Relaxed structures from a DFT study of an adlayer of NH2 on Al/Cu-terminated η2-CuAl(001) (axes b < c < a)

They can include metastable forms and reference structures, such as a clean host or a free molecule. Learned potentials proposed many of the starting structures, and made any amorphous part.

A slab (Al60Cu55H24N12), relaxed in rev-vdW-DF2 with the first 80 atoms held:
151
Lattice="11.861 0 0 -5.7262 10.3872 0 0 0 27.5" pbc="T T F"
Al 3.222 1.439 6
Cu 5.719 1.651 6.026
Al -0.295 3.516 6
Cu 2.202 3.728 6.026
Al 8.048 5.594 6
Cu -1.315 5.806 6.026
Al 4.531 7.671 6
Cu 7.028 7.883 6.026
Al 1.013 9.749 6
Cu 3.511 9.961 6.026
Al 8.217 1.863 6.053
Al 4.699 3.94 6.053
Al 1.182 6.018 6.053
Al -2.335 8.095 6.053
Al 6.008 10.173 6.053
Cu 1.074 1.818 7.314
Cu 9.417 3.895 7.314
Cu 5.9 5.973 7.314
Cu 2.382 8.05 7.314
Cu -1.135 10.128 7.314
Cu 10.333 1.429 7.399
Cu 6.815 3.507 7.399
Cu 3.298 5.584 7.399
Cu -0.219 7.662 7.399
Cu -3.737 9.739 7.399
Al 5.745 1.694 8.638
Al 2.228 3.772 8.638
Al -1.29 5.849 8.638
Al 7.054 7.926 8.638
Al 3.536 10.004 8.638
Al 2.954 0.985 8.86
Al -0.563 3.063 8.86
Al 7.78 5.14 8.86
Al 4.263 7.217 8.86
Al 0.745 9.295 8.86
Al 0.163 0.276 9.083
Al 8.507 2.353 9.083
Al 4.989 4.431 9.083
Al 1.472 6.508 9.083
Al -2.046 8.586 9.083
Cu 7.436 0.541 10.321
Cu 3.919 2.618 10.321
Cu 0.401 4.696 10.321
Cu -3.116 6.773 10.321
Cu 5.227 8.851 10.321
Cu 4.834 0.152 10.406
Cu 1.317 2.229 10.406
Cu -2.201 4.307 10.406
Cu 6.143 6.384 10.406
Cu 2.625 8.462 10.406
Al 9.552 0.107 11.668
Cu 0.189 0.319 11.694
Al 2.686 0.531 11.72
Al 6.035 2.185 11.668
Cu 8.532 2.397 11.694
Al -0.832 2.608 11.72
Al 2.517 4.262 11.668
Cu 5.015 4.474 11.694
Al 7.512 4.686 11.72
Al -1 6.34 11.668
Cu 1.497 6.551 11.694
Al 3.995 6.763 11.72
Al -4.518 8.417 11.668
Cu -2.02 8.629 11.694
Al 0.477 8.841 11.72
Cu 7.404 0.486 12.982
Cu 3.886 2.564 12.982
Cu 0.369 4.641 12.982
Cu -3.148 6.718 12.982
Cu 5.195 8.796 12.982
Cu 4.802 0.097 13.067
Cu 1.284 2.175 13.067
Cu -2.233 4.252 13.067
Cu 6.111 6.33 13.067
Cu 2.593 8.407 13.067
Al 0.214 0.362 14.305
Al 8.557 2.44 14.305
Al 5.04 4.517 14.305
Al 1.523 6.595 14.305
Al -1.995 8.672 14.305
Al 5.778 1.759 14.467
Al -1.29 5.904 14.556
Al 4.267 7.225 14.629
Al 7.067 7.971 14.552
Al 2.953 0.975 14.749
Al 2.132 3.676 14.723
Al 7.795 5.159 14.673
Al 3.546 9.959 14.724
Al -0.591 3.111 14.755
Al 0.772 9.344 14.76
Cu 3.203 5.435 15.929
Cu 7.683 0.973 16.012
Cu 4.128 2.993 16.022
Cu 6.673 3.366 15.96
Cu 0.56 5.131 16.05
Cu 10.387 1.248 16.096
Cu -2.916 7.175 16.107
Cu -0.322 7.554 16.066
Cu 5.49 9.209 16.125
Cu -3.828 9.548 16.098
Cu 4.379 7.323 17.043
Cu 0.224 2.862 17.073
Cu 7.728 5.241 17.126
Cu 3.002 1.166 17.196
Al 1.869 7.163 17.163
Cu 0.9 9.456 17.235
Al 5.5 1.325 17.339
Al 5.252 4.991 17.363
H -1.794 3.472 17.476
Al -1.667 9.208 17.476
Al -1.488 5.81 17.553
Al 6.864 7.528 17.561
Al 0.464 0.436 17.825
Al 8.015 2.636 17.899
N 9.416 4.102 18.023
Al 2.417 4.628 18.116
Al 3.733 10.194 18.12
N 0.957 3.637 18.81
N 1.984 0.848 18.922
N 2.126 9.478 18.914
N 6.413 2.17 18.965
H -2.14 4.017 19.001
N 4.143 4.286 18.966
N 2.005 6.351 18.975
N 9.149 1.567 19.057
H 10.098 1.957 19.095
H 4.192 3.267 19.096
H 0.291 4.348 19.167
N 5.351 10.032 19.17
H 2.495 0.024 19.302
H 5.937 3.004 19.318
N -0.969 6.042 19.347
H 2.166 8.546 19.331
N -1.893 9.035 19.339
N 6.989 7.702 19.425
H 5.733 9.082 19.389
H 2.798 6.682 19.535
H -0.681 7.008 19.529
H 2.022 1.567 19.647
H 1.077 2.955 19.56
H 1.161 6.289 19.562
H 1.724 10.083 19.64
H -2.203 8.148 19.733
H 6.534 1.547 19.773
H 4.27 4.73 19.886
H 6.902 6.825 19.942
H -4.151 8.274 19.872
H -1.141 9.403 19.927
H 8.842 1.439 20.032
H 11.079 0.155 20.064
H -1.669 5.824 20.064

A slab (Al60Cu55H24N12), relaxed in rev-vdW-DF2 with the first 80 atoms held:
151
Lattice="11.861 0 0 -5.7262 10.3872 0 0 0 27.5" pbc="T T F"
Al 3.222 1.439 6
Cu 5.719 1.651 6.026
Al -0.295 3.516 6
Cu 2.202 3.728 6.026
Al 8.048 5.594 6
Cu -1.315 5.806 6.026
Al 4.531 7.671 6
Cu 7.028 7.883 6.026
Al 1.013 9.749 6
Cu 3.511 9.961 6.026
Al 8.217 1.863 6.053
Al 4.699 3.94 6.053
Al 1.182 6.018 6.053
Al -2.335 8.095 6.053
Al 6.008 10.173 6.053
Cu 1.074 1.818 7.314
Cu 9.417 3.895 7.314
Cu 5.9 5.973 7.314
Cu 2.382 8.05 7.314
Cu -1.135 10.128 7.314
Cu 10.333 1.429 7.399
Cu 6.815 3.507 7.399
Cu 3.298 5.584 7.399
Cu -0.219 7.662 7.399
Cu -3.737 9.739 7.399
Al 5.745 1.694 8.638
Al 2.228 3.772 8.638
Al -1.29 5.849 8.638
Al 7.054 7.926 8.638
Al 3.536 10.004 8.638
Al 2.954 0.985 8.86
Al -0.563 3.063 8.86
Al 7.78 5.14 8.86
Al 4.263 7.217 8.86
Al 0.745 9.295 8.86
Al 0.163 0.276 9.083
Al 8.507 2.353 9.083
Al 4.989 4.431 9.083
Al 1.472 6.508 9.083
Al -2.046 8.586 9.083
Cu 7.436 0.541 10.321
Cu 3.919 2.618 10.321
Cu 0.401 4.696 10.321
Cu -3.116 6.773 10.321
Cu 5.227 8.851 10.321
Cu 4.834 0.152 10.406
Cu 1.317 2.229 10.406
Cu -2.201 4.307 10.406
Cu 6.143 6.384 10.406
Cu 2.625 8.462 10.406
Al 9.552 0.107 11.668
Cu 0.189 0.319 11.694
Al 2.686 0.531 11.72
Al 6.035 2.185 11.668
Cu 8.532 2.397 11.694
Al -0.832 2.608 11.72
Al 2.517 4.262 11.668
Cu 5.015 4.474 11.694
Al 7.512 4.686 11.72
Al -1 6.34 11.668
Cu 1.497 6.551 11.694
Al 3.995 6.763 11.72
Al -4.518 8.417 11.668
Cu -2.02 8.629 11.694
Al 0.477 8.841 11.72
Cu 7.404 0.486 12.982
Cu 3.886 2.564 12.982
Cu 0.369 4.641 12.982
Cu -3.148 6.718 12.982
Cu 5.195 8.796 12.982
Cu 4.802 0.097 13.067
Cu 1.284 2.175 13.067
Cu -2.233 4.252 13.067
Cu 6.111 6.33 13.067
Cu 2.593 8.407 13.067
Al 0.214 0.362 14.305
Al 8.557 2.44 14.305
Al 5.04 4.517 14.305
Al 1.523 6.595 14.305
Al -1.995 8.672 14.305
Al -1.252 5.894 14.522
Al 7.07 8.063 14.451
Al 3.595 10.14 14.516
Al 5.805 1.688 14.588
Al 2.149 3.784 14.621
Al 7.927 5.05 14.649
Al 2.968 0.973 14.738
Al 4.183 7.316 14.708
Al -0.573 3.127 14.793
Al 0.91 9.428 14.986
Cu -3.054 7.071 15.855
Cu -0.217 7.545 15.868
Cu 4.07 2.937 16.041
Cu 6.667 3.454 16.03
Cu 3.099 5.471 15.995
Cu 6.297 6.145 15.981
Cu 5.464 9.223 16.046
Cu 10.326 1.295 16.079
Cu -3.781 9.571 16.113
Cu 0.523 5.145 16.218
Cu 7.732 1.062 16.286
Cu 2.988 9.239 16.732
Cu 4.404 7.268 17.146
Cu 2.695 1.363 17.203
Cu -0.09 2.923 17.219
Al -1.7 8.795 17.327
Al -1.61 5.818 17.407
Al 1.802 7.145 17.428
Al 5.556 1.586 17.489
Al 5.005 4.801 17.464
Al 6.956 7.857 17.538
Al 0.125 0.413 17.812
Al 2.427 3.882 17.768
Al 8.003 3.041 18.052
N -0.713 10.232 18.252
N 8.91 4.747 18.477
H 0.194 9.802 18.51
H 8.208 5.497 18.63
N -1.568 7.347 18.703
Al 8.975 0.112 18.793
N 1.757 0.718 18.861
H 10.191 2.282 18.906
N 0.892 3.599 18.9
N 6.435 2.349 19.111
N 3.89 4.433 19.06
H 4.558 0.052 19.153
N 9.225 2.028 19.173
H 0.43 4.471 19.169
H -0.658 7.419 19.195
H -3.576 10.209 19.167
N 1.475 7.079 19.289
N 5.099 10.128 19.305
H -2.514 4.624 19.403
H -2.333 7.297 19.391
N 7.213 7.456 19.35
H 5.298 9.124 19.408
H 3.632 5.297 19.556
H 1.732 1.326 19.688
H 0.962 3.018 19.744
H 5.904 3.038 19.651
H 6.721 1.58 19.754
H 4.092 3.716 19.767
H 1.191 6.215 19.757
H 6.455 6.939 19.805
H 2.227 7.489 19.85
H -4.288 8.134 20.027
H 11.071 0.173 20.207
H 9.101 2.25 20.172
H 1.523 9.299 20.216
N 2.044 10.178 20.187
H 2.345 10.381 21.145

A slab (Al60Cu55H24N12), relaxed in rev-vdW-DF2 with the first 80 atoms held:
151
Lattice="11.861 0 0 -5.7262 10.3872 0 0 0 27.5" pbc="T T F"
Al 3.222 1.439 6
Cu 5.719 1.651 6.026
Al -0.295 3.516 6
Cu 2.202 3.728 6.026
Al 8.048 5.594 6
Cu -1.315 5.806 6.026
Al 4.531 7.671 6
Cu 7.028 7.883 6.026
Al 1.013 9.749 6
Cu 3.511 9.961 6.026
Al 8.217 1.863 6.053
Al 4.699 3.94 6.053
Al 1.182 6.018 6.053
Al -2.335 8.095 6.053
Al 6.008 10.173 6.053
Cu 1.074 1.818 7.314
Cu 9.417 3.895 7.314
Cu 5.9 5.973 7.314
Cu 2.382 8.05 7.314
Cu -1.135 10.128 7.314
Cu 10.333 1.429 7.399
Cu 6.815 3.507 7.399
Cu 3.298 5.584 7.399
Cu -0.219 7.662 7.399
Cu -3.737 9.739 7.399
Al 5.745 1.694 8.638
Al 2.228 3.772 8.638
Al -1.29 5.849 8.638
Al 7.054 7.926 8.638
Al 3.536 10.004 8.638
Al 2.954 0.985 8.86
Al -0.563 3.063 8.86
Al 7.78 5.14 8.86
Al 4.263 7.217 8.86
Al 0.745 9.295 8.86
Al 0.163 0.276 9.083
Al 8.507 2.353 9.083
Al 4.989 4.431 9.083
Al 1.472 6.508 9.083
Al -2.046 8.586 9.083
Cu 7.436 0.541 10.321
Cu 3.919 2.618 10.321
Cu 0.401 4.696 10.321
Cu -3.116 6.773 10.321
Cu 5.227 8.851 10.321
Cu 4.834 0.152 10.406
Cu 1.317 2.229 10.406
Cu -2.201 4.307 10.406
Cu 6.143 6.384 10.406
Cu 2.625 8.462 10.406
Al 9.552 0.107 11.668
Cu 0.189 0.319 11.694
Al 2.686 0.531 11.72
Al 6.035 2.185 11.668
Cu 8.532 2.397 11.694
Al -0.832 2.608 11.72
Al 2.517 4.262 11.668
Cu 5.015 4.474 11.694
Al 7.512 4.686 11.72
Al -1 6.34 11.668
Cu 1.497 6.551 11.694
Al 3.995 6.763 11.72
Al -4.518 8.417 11.668
Cu -2.02 8.629 11.694
Al 0.477 8.841 11.72
Cu 7.404 0.486 12.982
Cu 3.886 2.564 12.982
Cu 0.369 4.641 12.982
Cu -3.148 6.718 12.982
Cu 5.195 8.796 12.982
Cu 4.802 0.097 13.067
Cu 1.284 2.175 13.067
Cu -2.233 4.252 13.067
Cu 6.111 6.33 13.067
Cu 2.593 8.407 13.067
Al 0.214 0.362 14.305
Al 8.557 2.44 14.305
Al 5.04 4.517 14.305
Al 1.523 6.595 14.305
Al -1.995 8.672 14.305
Al 5.759 1.752 14.517
Al 7.827 5.147 14.633
Al -1.296 5.936 14.575
Al 4.283 7.197 14.607
Al 7.105 7.909 14.593
Al 3.599 9.985 14.613
Al -0.608 3.119 14.745
Al 0.743 9.309 14.72
Al 2.984 0.964 14.751
Al 2.127 3.642 14.772
Cu 6.681 3.452 15.925
Cu 3.198 5.428 15.933
Cu 7.68 0.876 15.955
Cu 0.554 5.152 16.038
Cu 5.509 9.212 16.024
Cu 10.246 1.322 16.108
Cu 4.141 3.01 16.132
Cu -0.354 7.583 16.131
Cu -3.813 9.542 16.097
Cu -2.874 7.165 16.232
Cu 0.193 2.928 17.046
Cu 7.604 5.405 17.041
Cu 4.268 7.408 17.01
Cu 2.576 1.387 17.101
Al 1.849 7.08 17.236
Cu 1.011 9.369 17.154
Al 5.804 1.621 17.428
Al 8.489 2.708 17.416
Al 5.224 5.079 17.363
Al -1.438 5.563 17.609
Al 6.728 7.635 17.628
Al -1.801 9.102 17.638
Al 0.166 0.493 17.75
Al 3.553 9.691 17.756
Al 2.549 4.557 18.165
N 9.624 3.881 18.419
N 4.823 0.348 18.473
N 1.734 0.724 18.85
N 7.069 2.354 18.817
H -1.435 3.35 18.797
N 1.039 3.594 18.801
H 4.03 0.783 18.971
N 2.028 6.273 19.01
N 2.005 9.593 18.953
N 4.931 10.289 19.019
N 4.293 4.404 19.06
H -3.592 10.199 19.149
H 6.783 3.285 19.151
H 9.105 4.244 19.231
H 0.434 4.316 19.234
H -0.289 10.317 19.187
H 4.558 3.446 19.311
N -0.832 6.009 19.347
N -2.331 8.66 19.383
H 1.197 2.877 19.508
H -0.696 7.018 19.459
H -2.7 7.723 19.541
N 6.566 7.914 19.485
H 5.328 9.453 19.513
H 7.577 0.008 19.575
H 1.154 6.186 19.557
H 2.768 6.713 19.565
H 1.99 8.76 19.55
H 10.373 0.597 19.719
H 1.647 1.277 19.711
H 7.278 1.802 19.662
H 4.4 4.981 19.905
H 6.271 7.072 19.986
H -4.516 8.331 20.001
H -1.431 5.726 20.13
H -1.758 8.916 20.191

A slab (Al60Cu55H24N12), relaxed in rev-vdW-DF2 with the first 80 atoms held:
151
Lattice="11.861 0 0 -5.7262 10.3872 0 0 0 27.5" pbc="T T F"
Al 3.222 1.439 6
Cu 5.719 1.651 6.026
Al -0.295 3.516 6
Cu 2.202 3.728 6.026
Al 8.048 5.594 6
Cu -1.315 5.806 6.026
Al 4.531 7.671 6
Cu 7.028 7.883 6.026
Al 1.013 9.749 6
Cu 3.511 9.961 6.026
Al 8.217 1.863 6.053
Al 4.699 3.94 6.053
Al 1.182 6.018 6.053
Al -2.335 8.095 6.053
Al 6.008 10.173 6.053
Cu 1.074 1.818 7.314
Cu 9.417 3.895 7.314
Cu 5.9 5.973 7.314
Cu 2.382 8.05 7.314
Cu -1.135 10.128 7.314
Cu 10.333 1.429 7.399
Cu 6.815 3.507 7.399
Cu 3.298 5.584 7.399
Cu -0.219 7.662 7.399
Cu -3.737 9.739 7.399
Al 5.745 1.694 8.638
Al 2.228 3.772 8.638
Al -1.29 5.849 8.638
Al 7.054 7.926 8.638
Al 3.536 10.004 8.638
Al 2.954 0.985 8.86
Al -0.563 3.063 8.86
Al 7.78 5.14 8.86
Al 4.263 7.217 8.86
Al 0.745 9.295 8.86
Al 0.163 0.276 9.083
Al 8.507 2.353 9.083
Al 4.989 4.431 9.083
Al 1.472 6.508 9.083
Al -2.046 8.586 9.083
Cu 7.436 0.541 10.321
Cu 3.919 2.618 10.321
Cu 0.401 4.696 10.321
Cu -3.116 6.773 10.321
Cu 5.227 8.851 10.321
Cu 4.834 0.152 10.406
Cu 1.317 2.229 10.406
Cu -2.201 4.307 10.406
Cu 6.143 6.384 10.406
Cu 2.625 8.462 10.406
Al 9.552 0.107 11.668
Cu 0.189 0.319 11.694
Al 2.686 0.531 11.72
Al 6.035 2.185 11.668
Cu 8.532 2.397 11.694
Al -0.832 2.608 11.72
Al 2.517 4.262 11.668
Cu 5.015 4.474 11.694
Al 7.512 4.686 11.72
Al -1 6.34 11.668
Cu 1.497 6.551 11.694
Al 3.995 6.763 11.72
Al -4.518 8.417 11.668
Cu -2.02 8.629 11.694
Al 0.477 8.841 11.72
Cu 7.404 0.486 12.982
Cu 3.886 2.564 12.982
Cu 0.369 4.641 12.982
Cu -3.148 6.718 12.982
Cu 5.195 8.796 12.982
Cu 4.802 0.097 13.067
Cu 1.284 2.175 13.067
Cu -2.233 4.252 13.067
Cu 6.111 6.33 13.067
Cu 2.593 8.407 13.067
Al 0.214 0.362 14.305
Al 8.557 2.44 14.305
Al 5.04 4.517 14.305
Al 1.523 6.595 14.305
Al -1.995 8.672 14.305
Al -1.252 5.894 14.522
Al 7.071 8.063 14.451
Al 3.595 10.14 14.516
Al 5.805 1.689 14.589
Al 2.148 3.783 14.623
Al 7.927 5.051 14.649
Al 2.969 0.973 14.739
Al 4.184 7.315 14.706
Al -0.573 3.127 14.794
Al 0.91 9.429 14.987
Cu -3.053 7.072 15.856
Cu -0.218 7.545 15.867
Cu 4.07 2.938 16.041
Cu 6.668 3.455 16.031
Cu 3.099 5.471 15.995
Cu 6.296 6.147 15.979
Cu 5.465 9.224 16.046
Cu 10.327 1.295 16.078
Cu -3.78 9.57 16.113
Cu 0.523 5.146 16.221
Cu 7.733 1.063 16.286
Cu 2.989 9.24 16.732
Cu 4.404 7.268 17.144
Cu 2.695 1.364 17.202
Cu -0.088 2.922 17.219
Al -1.697 8.797 17.328
Al -1.611 5.82 17.409
Al 1.803 7.146 17.428
Al 5.556 1.587 17.488
Al 5.006 4.803 17.464
Al 6.955 7.856 17.539
Al 0.122 0.413 17.815
Al 2.427 3.884 17.769
Al 7.998 3.049 18.054
N -0.715 10.236 18.255
N 8.911 4.752 18.482
H 0.19 9.809 18.524
H 8.211 5.504 18.641
N -1.564 7.349 18.704
Al 8.971 0.113 18.794
N 1.756 0.715 18.859
H 10.187 2.282 18.899
N 0.893 3.598 18.901
N 6.432 2.352 19.111
N 3.89 4.438 19.06
H 4.547 0.059 19.151
N 9.221 2.03 19.17
H 0.43 4.469 19.172
H -0.653 7.422 19.195
H -3.578 10.205 19.164
N 1.475 7.081 19.289
N 5.095 10.129 19.306
H -2.509 4.624 19.405
H -2.326 7.301 19.395
N 7.212 7.45 19.35
H 5.293 9.125 19.41
H 5.896 3.038 19.649
H 3.632 5.303 19.553
H 1.732 1.322 19.687
H 0.965 3.015 19.743
H 6.717 1.582 19.754
H 4.092 3.724 19.77
H 1.193 6.216 19.757
H 6.45 6.941 19.805
H 2.228 7.49 19.85
H -4.283 8.125 20.028
H 11.067 0.173 20.209
H 9.101 2.253 20.169
H 1.52 9.299 20.218
N 2.038 10.179 20.186
H 8.06 0.001 21.145

A slab (Al60Cu55H30N15), relaxed in rev-vdW-DF2 with the first 80 atoms held:
160
Lattice="11.861 0 0 -5.7262 10.3872 0 0 0 27.5" pbc="T T F"
Al 3.222 1.439 6
Cu 5.719 1.651 6.026
Al -0.295 3.516 6
Cu 2.202 3.728 6.026
Al 8.048 5.594 6
Cu -1.315 5.806 6.026
Al 4.531 7.671 6
Cu 7.028 7.883 6.026
Al 1.013 9.749 6
Cu 3.511 9.961 6.026
Al 8.217 1.863 6.053
Al 4.699 3.94 6.053
Al 1.182 6.018 6.053
Al -2.335 8.095 6.053
Al 6.008 10.173 6.053
Cu 1.074 1.818 7.314
Cu 9.417 3.895 7.314
Cu 5.9 5.973 7.314
Cu 2.382 8.05 7.314
Cu -1.135 10.128 7.314
Cu 10.333 1.429 7.399
Cu 6.815 3.507 7.399
Cu 3.298 5.584 7.399
Cu -0.219 7.662 7.399
Cu -3.737 9.739 7.399
Al 5.745 1.694 8.638
Al 2.228 3.772 8.638
Al -1.29 5.849 8.638
Al 7.054 7.926 8.638
Al 3.536 10.004 8.638
Al 2.954 0.985 8.86
Al -0.563 3.063 8.86
Al 7.78 5.14 8.86
Al 4.263 7.217 8.86
Al 0.745 9.295 8.86
Al 0.163 0.276 9.083
Al 8.507 2.353 9.083
Al 4.989 4.431 9.083
Al 1.472 6.508 9.083
Al -2.046 8.586 9.083
Cu 7.436 0.541 10.321
Cu 3.919 2.618 10.321
Cu 0.401 4.696 10.321
Cu -3.116 6.773 10.321
Cu 5.227 8.851 10.321
Cu 4.834 0.152 10.406
Cu 1.317 2.229 10.406
Cu -2.201 4.307 10.406
Cu 6.143 6.384 10.406
Cu 2.625 8.462 10.406
Al 9.552 0.107 11.668
Cu 0.189 0.319 11.694
Al 2.686 0.531 11.72
Al 6.035 2.185 11.668
Cu 8.532 2.397 11.694
Al -0.832 2.608 11.72
Al 2.517 4.262 11.668
Cu 5.015 4.474 11.694
Al 7.512 4.686 11.72
Al -1 6.34 11.668
Cu 1.497 6.551 11.694
Al 3.995 6.763 11.72
Al -4.518 8.417 11.668
Cu -2.02 8.629 11.694
Al 0.477 8.841 11.72
Cu 7.404 0.486 12.982
Cu 3.886 2.564 12.982
Cu 0.369 4.641 12.982
Cu -3.148 6.718 12.982
Cu 5.195 8.796 12.982
Cu 4.802 0.097 13.067
Cu 1.284 2.175 13.067
Cu -2.233 4.252 13.067
Cu 6.111 6.33 13.067
Cu 2.593 8.407 13.067
Al 0.214 0.362 14.305
Al 8.557 2.44 14.305
Al 5.04 4.517 14.305
Al 1.523 6.595 14.305
Al -1.995 8.672 14.305
Al 3.584 10.059 14.513
Al 5.749 1.732 14.558
Al 2.244 3.777 14.61
Al -1.288 5.856 14.562
Al 7.035 7.929 14.577
Al 2.983 1.001 14.686
Al 7.786 5.139 14.749
Al 0.784 9.272 14.731
Al 4.201 7.377 14.824
Al -0.445 3.089 14.892
Cu 7.641 0.937 16.04
Cu 10.279 1.25 16.029
Cu 0.585 5.163 15.999
Cu 3.213 5.458 16.01
Cu -3.772 9.58 15.971
Cu 4.159 3.015 16.059
Cu 6.699 3.374 16.111
Cu -2.953 7.15 16.064
Cu -0.466 7.547 16.098
Cu 5.566 9.204 16.081
Cu 3.208 9.098 16.766
Cu 1.632 3.167 16.943
Cu 3.131 1.084 17.145
Cu 0.765 9.483 17.129
Al 0.648 0.842 17.24
Cu 7.697 5.44 17.231
H 4.98 6.773 17.207
Al 8.82 2.887 17.291
Al 1.658 7.084 17.257
Al 5.562 1.473 17.519
H -0.803 3.788 17.558
N 4.444 5.978 17.582
Al -1.534 6.074 17.776
Al -1.631 9.314 17.821
Al -4.407 8.062 17.895
N -1.695 4.142 17.959
Al 5.288 4.361 18.049
H 3.829 6.339 18.323
Al 9.926 0.592 18.359
N 3.442 9.344 18.828
N 1.262 3.474 19.021
H -1.611 3.988 18.971
N 6.885 4.884 19.01
N -0.05 9.252 18.986
N -0.151 0.542 19.055
N 8.794 1.973 19.081
N 1.873 6.614 19.076
N -3.035 8.801 19.073
Al 2.83 2.422 19.163
H 1.304 4.472 19.244
H 7.865 1.571 19.329
H 0.347 3.122 19.295
H 5.442 7.236 19.257
N 6.217 7.896 19.304
H 4.097 8.694 19.273
H 2.53 9.322 19.286
H 6.104 9.933 19.339
N 5.938 1.73 19.386
H 7.486 4.167 19.424
H 0.314 8.375 19.366
N 4.003 3.954 19.478
H 0.977 6.331 19.5
H 3.386 4.776 19.592
N -1.251 6.317 19.607
H -3.357 9.652 19.559
H 0.203 10.027 19.608
H 6.28 2.624 19.742
H 6.84 5.678 19.658
H 2.302 7.281 19.722
H 0.256 1.098 19.817
H -2.754 8.115 19.785
H 9.142 2.446 19.924
H 5.176 1.464 20.019
H -1.058 7.198 20.08
H 6.619 7.851 20.245
H -1.615 5.662 20.302
H 4.485 3.839 20.376
N 2.708 1.346 20.669
H 3.339 0.574 20.881
H 2.416 1.76 21.559

A slab (Al60Cu55H30N15), relaxed in rev-vdW-DF2 with the first 80 atoms held:
160
Lattice="11.861 0 0 -5.7262 10.3872 0 0 0 27.5" pbc="T T F"
Al 3.222 1.439 6
Cu 5.719 1.651 6.026
Al -0.295 3.516 6
Cu 2.202 3.728 6.026
Al 8.048 5.594 6
Cu -1.315 5.806 6.026
Al 4.531 7.671 6
Cu 7.028 7.883 6.026
Al 1.013 9.749 6
Cu 3.511 9.961 6.026
Al 8.217 1.863 6.053
Al 4.699 3.94 6.053
Al 1.182 6.018 6.053
Al -2.335 8.095 6.053
Al 6.008 10.173 6.053
Cu 1.074 1.818 7.314
Cu 9.417 3.895 7.314
Cu 5.9 5.973 7.314
Cu 2.382 8.05 7.314
Cu -1.135 10.128 7.314
Cu 10.333 1.429 7.399
Cu 6.815 3.507 7.399
Cu 3.298 5.584 7.399
Cu -0.219 7.662 7.399
Cu -3.737 9.739 7.399
Al 5.745 1.694 8.638
Al 2.228 3.772 8.638
Al -1.29 5.849 8.638
Al 7.054 7.926 8.638
Al 3.536 10.004 8.638
Al 2.954 0.985 8.86
Al -0.563 3.063 8.86
Al 7.78 5.14 8.86
Al 4.263 7.217 8.86
Al 0.745 9.295 8.86
Al 0.163 0.276 9.083
Al 8.507 2.353 9.083
Al 4.989 4.431 9.083
Al 1.472 6.508 9.083
Al -2.046 8.586 9.083
Cu 7.436 0.541 10.321
Cu 3.919 2.618 10.321
Cu 0.401 4.696 10.321
Cu -3.116 6.773 10.321
Cu 5.227 8.851 10.321
Cu 4.834 0.152 10.406
Cu 1.317 2.229 10.406
Cu -2.201 4.307 10.406
Cu 6.143 6.384 10.406
Cu 2.625 8.462 10.406
Al 9.552 0.107 11.668
Cu 0.189 0.319 11.694
Al 2.686 0.531 11.72
Al 6.035 2.185 11.668
Cu 8.532 2.397 11.694
Al -0.832 2.608 11.72
Al 2.517 4.262 11.668
Cu 5.015 4.474 11.694
Al 7.512 4.686 11.72
Al -1 6.34 11.668
Cu 1.497 6.551 11.694
Al 3.995 6.763 11.72
Al -4.518 8.417 11.668
Cu -2.02 8.629 11.694
Al 0.477 8.841 11.72
Cu 7.404 0.486 12.982
Cu 3.886 2.564 12.982
Cu 0.369 4.641 12.982
Cu -3.148 6.718 12.982
Cu 5.195 8.796 12.982
Cu 4.802 0.097 13.067
Cu 1.284 2.175 13.067
Cu -2.233 4.252 13.067
Cu 6.111 6.33 13.067
Cu 2.593 8.407 13.067
Al 0.214 0.362 14.305
Al 8.557 2.44 14.305
Al 5.04 4.517 14.305
Al 1.523 6.595 14.305
Al -1.995 8.672 14.305
Al 5.665 1.778 14.584
Al 2.268 3.73 14.616
Al -1.271 5.925 14.555
Al 7.04 7.933 14.565
Al 2.955 0.979 14.656
Al 7.818 5.158 14.719
Al 4.303 7.166 14.658
Al 0.684 9.302 14.734
Al -0.477 3.063 14.798
Al 3.357 9.704 14.988
Cu 10.241 1.249 15.921
Cu 0.574 5.095 15.887
Cu 7.579 1.014 15.972
Cu 6.729 3.403 15.995
Cu 3.185 5.426 16.036
Cu -2.937 7.178 16.012
Cu 5.504 9.191 16.023
Cu -3.826 9.599 15.954
Cu -0.358 7.56 16.245
Cu 4.17 3.152 16.324
Cu 1.483 3.112 16.941
Cu 3.789 7.691 16.934
Cu 3.048 1.133 17.104
Cu 1.48 9.264 17.085
Al 8.838 2.977 17.215
Cu 7.557 5.576 17.155
Al 0.52 0.754 17.255
H -0.801 3.943 17.346
Al 5.561 1.385 17.52
Al 1.56 6.697 17.516
N -1.682 4.224 17.824
Al -1.692 6.149 17.814
Al -3.849 8.268 18.033
Al 4.603 5.237 18.116
Al 9.648 0.521 18.186
Al -0.674 9.183 18.345
N 6.437 4.954 18.657
N 2.668 9.629 18.748
H -1.497 4.031 18.815
H 6.64 3.954 18.771
N 4.398 7.048 18.766
N 11.411 0.362 18.983
N 8.804 2.088 18.961
N 1.06 3.302 19.027
N -2.466 9.154 19.045
Al 2.802 2.582 19.126
H 5.213 7.602 19.07
H 3.071 8.75 19.081
H 5.906 9.765 19.245
N 6.02 1.793 19.329
H 7.799 1.932 19.254
H 0.235 2.753 19.258
H -2.765 10.108 19.334
H 0.926 4.261 19.36
N 1.512 6.291 19.356
N 3.668 4.27 19.527
H 2.029 9.987 19.466
H 6.648 5.391 19.564
H 3.752 7.014 19.56
N 6.936 8.096 19.585
H 9.279 2.55 19.744
H 2.856 4.907 19.723
H 0.538 6.164 19.676
N -1.539 6.276 19.67
H -0.225 0.914 19.821
H 5.559 2.558 19.824
H 5.944 0.954 19.923
H -2.41 8.631 19.929
H 1.884 7.011 19.982
H 6.732 7.176 19.974
N 0.02 9.12 20.101
H -1.188 7.101 20.161
H -2.231 5.81 20.262
H 4.218 4.241 20.394
H -4.524 8.632 20.361
H 0.896 8.717 20.424
N 2.892 1.401 20.551
H 3.791 1.089 20.918
H -0.585 9.247 20.915
H 2.27 1.579 21.343
